Calculated properties

compound	space group	system	method	remark	result
m-ZrO₂	-	bismuth dopant on a zirconium site, charge 0, spin 1/2, about C1 symmetry, nucleus: O with 2 Zr at 2.05 to 2.14 Å and 1 Bi at 2.13 Å, 2.13 Å from the atom with the most spin	r2SCAN on HSE06 geometries	this charge is never the stable one	¹⁷O quadrupole coupling constant -3.93 MHz; N↑ − N↓ in the atom's Voronoi cell 0.104 electrons
initially bare W(110), then modified (added H: 21.2 per nm²)	-	recoil ejection of WH from the surface, kick along the outward normal to the group WH as a whole with ligands that it shared with its neighbours, which has 10 W-W, 3 W-H and 1 H-W bonds to the surface and whose W lies 1.21 Å below the highest atom, 0.85 nm² cell at 0 K, one trajectory after a recoil of 10.95 eV	r2SCAN molecular dynamics	-	potential energy change ΔV at 200.99 fs along the trajectory 10.06 eV; potential energy change ΔV at 295.12 fs along the trajectory 8.84 eV
amorphous Si₃N₄ bearing 4.3 NH₂ groups and 4.3 NH groups per square nanometer	-	C atom (in a molecule with no bond to the surface; bonded to H and 2 C; one of 5 alike) of intact adsorbed aniline, surface coverage 0.86 nm⁻²	r2SCAN on r2SCAN+rVV10 geometries	one small patch, and a learned potential made the glass; the surface is metastable, as it has a lower form	net Bader charge of the carbon atom in the ground state -0.13 e; Bader charge of C with the core hole (hole charge included) -1.27 e; extra electrons in the adsorbate's Bader volumes with the core hole relative to the ground state (overestimate of charge transfer) 0.09; spread of the C 1s initial-state shifts across like atoms (highest minus lowest) 0.28 eV
NiAl	Pm-3m	randomly placed Mo atoms on Ni sites, 11.8 per 100 lattice sites, or 24% of the Ni sites	PBEsol	-	DOS at EF 0.48 states/(eV atom)
As2Se3	C2/m	Nb on As's site, on the 4i site with 6 Se neighbours at a mean 2.68 Å	HSE06	less sure for a partly filled d or f shell; a charge may not be stable; this method missed its lab check	double donor level (2+/1+) above Ev 0.61 eV; double donor level (2+/1+) below Ec 0.41 eV; donor level (1+/0) above Ev 0.74 eV; donor level (1+/0) below Ec 0.28 eV; acceptor level (0/1−) above Ev 0.79 eV; acceptor level (0/1−) below Ec 0.23 eV
clean GaP(110)	-	etch step *PH + HCl(g) → Cl (on 1 Ga) + *PH-H (HCl splitting its H-Cl bond; once the site has reacted with 1 HCl), 1.25 nm² slab cell	transition-state theory on rev-vdW-DF2//r2SCAN+rVV10	not checked against measurements	log10(rate/s⁻¹) per free site, from the gas at 1 Torr and 250 °C 1.9; log10(rate/s⁻¹) per free site, from the gas at 1 Torr and 600 °C 2.4; log10 of the surface reaction rate constant in s⁻¹ at 25 °C, from the adsorbed state -1.2; log10 of the surface reaction rate constant in s⁻¹ at 250 °C, from the adsorbed state 5.0; log10 of the surface reaction rate constant in s⁻¹ at 600 °C, from the adsorbed state 8.3
AlTi	P4/mmm	freestanding 3.01 nm (111) film, orientations relative to the four-atom cell axes, thickness of 13 atomic planes, conduction along [1-10] at 300 K	RPBE on rescaled r2SCAN geometries	not checked against measurements; functionals differ widely on its moments	width-normalized ballistic conductance 21.3 G₀/nm; ballistic conductance per unit area 0.543 ×10¹⁵ S/m²; per-area ballistic conductance ratio (G/A)/(G/A)_bulk 0.644; σ/σ_bulk (same constant τ) 0.495; ratio of majority-spin to total ballistic conductance 50 %
elementary step CH₃CH₂NHCH₃* → CH₃CHNHCH₃* + H* at the Co/Si-terminated (110) surface of CoSi₂	-	-	rev-vdW-DF2	-	C–H distance in the transition state, breaking bond 1.50 angstrom; magnitude of the imaginary frequency at the transition state in the rigid-slab approximation 821 1/cm; total net Bader charge of the adsorbed species in the TS geometry -0.22 e; zero-point vibrational energy correction to the forward reaction barrier -0.17 eV
free-standing TiO₂ in the rutile structure (P42/mnm, (110) slab, thickness = 6 cation layers)	-	2×1 cell, bare, 1 Si_Ti per 38 Å² cell, dopants in the second cation layer	LDA on r2SCAN+rVV10 geometries	not checked against measurements	solution energy (taking up α-cristobalite and giving off rutile TiO2) 0.727 eV per Si; vacuum-level offset of the doped film minus that of the undoped film (dopant-side face relative to the opposite face) 0.09 eV
gas-phase dissociation TaF4(SMe) → TaF4 + SMe	-	-	CCSD(T)//ωB97X-D3(BJ)	not checked against measurements	energy required to break the bond at T = 0 K 3.29 eV
amorphous indium gallium zinc oxide with an atomic ratio of In:Ga:Zn = 1:4:1	-	O atom (of a hydroxyl; neighbours Ga at 1.90 Å (which has 4 O), Ga at 2.05 Å (5 O); H at 0.984 Å; 0.98 Å from the defect) at interstitial H (charge +1; as a hydroxyl; nearest metals Ga at 2.4 Å, Ga at 2.4 Å, Ga at 2.8 Å, Zn at 3.0 Å and Ga at 3.1 Å), broadening of 1 eV, energy axis shifted so the ZnO peak matches experiment	r2SCAN with a full core hole	not checked against measurements; a learned potential made the glass	cross-section at the top of the only O K-edge NEXAFS peak 1.85 Mb
cleavage of oxygen from surface-bound CO₂, with CO and O both staying adsorbed, on Ni₂Al₃(10-11) terminated by aluminum	-	-	harmonic transition-state theory on optB88-vdW//rev-vdW-DF2	the same calculation in rev-vdW-DF2 missed its lab check on barriers	lg(k_fwd/s⁻¹) at 200 °C 6.2; lg(k_fwd/s⁻¹) at 300 °C 7.4; lg(k_fwd/s⁻¹) at 400 °C 8.3; base-10 logarithm of the per-site reverse rate constant in s⁻¹ at 300 °C and unit coverages -1.9; log10 of the reactive sticking probability at 300 °C 0.0
second intermediate in the aqueous cleavage of the Si-O bond of Si(OH)₃-OSi(OH)₂F (a cluster model of SiO₂) by acid hydrolysis with H₃O⁺	-	3 further explicit waters, etchant at 1 mol/L, associative path; at this point: adduct	B3LYP-D4/C-PCM	-	Si–O distance to the leaving group 1.931 angstrom
Ge(100)-(2×1), with one F on each dimer atom	-	etch step (*Ge)GeF3 + Br(g) → *Ge• + GeBrF3(g) (Br• breaking the last Ge-Ge back bond; once the site has reacted with 2 F2), 1.28 nm² cell	RPBE//r2SCAN+rVV10	not checked against measurements; other bonds change too	energy change on desorption of the gaseous product -0.44 eV
4H-SiC	-	carbon on the silicon site complexed with a carbon self-interstitial, 4H polytype, charge -1, spin 1/2, on the quasi-cubic site of Si, about Cs symmetry, nucleus: Si with 4 C at 1.88 Å, 2.72 Å from the atom with the most spin, mean of 2 alike	PBEsol on HSE06 geometries	the isotropic part lacks core polarization	²⁹Si isotropic hf coupling (Axx + Ayy + Azz)/3 -60.8 MHz; anisotropic HF interaction constant b for ²⁹Si (defined by A∥ = a + 2b) -3.31 MHz
hydroxylated α-cristobalite SiO₂(101) (single silanols, 4.9 OH/nm²)	-	band of the bend of OH bonded to Si (mixed with the motion of the slab's own bonds; one mode per cell) at the reacting site before the step O-HfCl3* + H → O-HfCl2* + HCl (earlier: HfCl4 binds at O-H and loses Cl as HCl), 1.6 nm² per periodic cell	rev-vdW-DF2	not checked against measurements; less sure, as it couples to atoms that were held	infrared band strength per cell for out-of-plane polarisation 39 km/mol
SiOCN glass (H atomic fraction 11%, model stoichiometry Si₄₀O₄₀N₁₈C₁₀H₁₄)	-	reaction Si-C + H2S → Si-SH + H-C of one molecule with one Si-C bond, at one 1.88 Å bond picked as typical, with the attacked Si bonded to 2 O, 1 N and 1 C, and the leaving C to 4 Si at angles of 105°, 111° and 122° to the bond, in the product	r2SCAN+rVV10	the glass is a bond-switching model	interatomic distance from the attacked Si center to the leaving-group C 2.85 angstrom; Si(attacked)–S(molecule) distance 2.13 angstrom; distance between the attacking molecule's sulfur and the transferring hydrogen 2.78 angstrom; interatomic distance between the departing C and the migrating H 1.09 angstrom
hydroxylated α-Al2O3(0001), with 15.3 bridging OH per nm², then modified (OH replaced by Br: 0.7 per nm²)	-	recoil ejection of Br from the surface, bromine at the very top of the slab, attached through 1 Br–Al bond, recoiling perpendicularly outward, 0 K, 1.37 nm² cell	r2SCAN molecular dynamics	not checked against measurements; it probably comes clear as an ion, and the cost of making it neutral is counted; from the kinematics of one elastic head-on hit from behind, so not a sputtering threshold	He ion energy at which the maximum energy transfer equals the threshold recoil energy 30.1 eV; Ne ion energy at which the maximum energy transfer equals the threshold recoil energy 8.50 eV; Ar ion energy at which the maximum energy transfer equals the threshold recoil energy 6.16 eV; Kr ion energy at which the maximum energy transfer equals the threshold recoil energy 5.48 eV; Xe ion energy at which the maximum energy transfer equals the threshold recoil energy 5.82 eV; threshold electron energy for knock-on ejection 171 keV
a-Ga-Zn-O (cation ratio Ga:Zn = 1:1)	-	O atom (bonded to 2 Ga and 1 Zn; 2.87 Å from the defect) at interstitial H (charge -1; as H on metal; nearest metals Zn at 1.6 Å, Ga at 2.1 Å, Ga at 2.4 Å, Zn at 3.0 Å and Zn at 3.1 Å)	LAK on r2SCAN geometries	such values missed their lab check; a learned potential made the glass; usually not the lowest form at this charge	electric quadrupole coupling constant C_Q of the O-17 nucleus 4.24 MHz
m-HfO₂	-	beryllium dopant on a hafnium site, net charge 0 e	r²SCAN	metastable, as the same atoms form a lower defect	net atomic charge from Bader analysis for one Hf atom 3.2 Å from the center of the defect 2.65 e; mean Bader charge per atom for 3 O atoms lying 3.4 Å from the defect center -1.30 e; net atomic charge from Bader analysis for one Hf atom 3.5 Å from the center of the defect 2.65 e; mean Bader charge per atom for 2 Hf atoms lying 3.6 Å from the defect center 2.65 e; net atomic charge from Bader analysis for one O atom 4.2 Å from the center of the defect -1.34 e; mean Bader charge per atom for 2 O atoms lying 5.8 Å from the defect center -1.32 e
Cu(dmap) adsorbed on Al-terminated θ-CuAl2(001) precovered with 10.9 O per nm²	-	1.83 nm² cell, dmap: 1-dimethylamino-2-propoxide	rev-vdW-DF2	this method missed its lab check on clean surfaces; the surface itself rearranges; the layer rearranges into a lower form than its reference	formation energy with Cu(s), CH₄(g), H₂O(g), NH₃(g) and H₂(g) as reference species 2.66 eV
reaction Zr(MeCp)2* → Zr(cyclo[C(CH3)CHCCHCH])(MeCp)* + H* on Al-terminated D023-ZrAl3(110)	-	-	harmonic transition-state theory on rev-vdW-DF2	this method missed its lab check on barriers; the barrier may be too low, as DFT didn't follow the whole path	lg(k_fwd/s⁻¹) at 200 °C 7.0; lg(k_fwd/s⁻¹) at 300 °C 8.1; lg(k_fwd/s⁻¹) at 400 °C 8.9
clean Re(0001) single-crystal surface	-	ordered monolayer of the thiol C18H38S (R-SH → RS* + ½ H2, R = octadecyl)	r2SCAN+rVV10 on rev-vdW-DF2 geometries	this kind of calculation missed its lab check	packing density with the lowest energy per molecule among 3.81, 4.36 and 5.08 4.36 molecules/nm²
the second transition state in the aqueous cleavage of the Si-N bond of Si(NH2)F2-NHSiH3 (a cluster model of silicon nitride) by F⁻ with NH4⁺	-	3 further explicit waters, etchant at 1 mol/L, its parts already together, associative path; at this point: H transfer	B3LYP-D4/C-PCM	-	Si–N distance to the leaving group 1.713 angstrom; magnitude of the imaginary wavenumber 975 1/cm